Computed values

With MACE-MPA-0 (machine-learned potential), we obtain for CaAg4P2 (space group R-3m, #166) a lowest optical phonon frequency at Γ (imaginary shown as negative) of 63.97 cm-1. Calculations on In2GaTe3 (space group P-3m1, #164) with vdW-DF2 yield a lowest optical phonon frequency at Γ (imaginary shown as negative) of 24.95 cm-1. With LDA, we obtain for rock-salt TiN (space group Fm-3m) (+2% biaxial strain in the (111) plane) a lowest optical phonon frequency at Γ (imaginary shown as negative) of 518.7 cm-1. Calculations on Ti3SeS (space group Cmcm, #63) (on the lattice of Zr3SeS) with GGA-PBEsol yield a lowest optical phonon frequency at Γ (imaginary shown as negative) of 68.24 cm-1.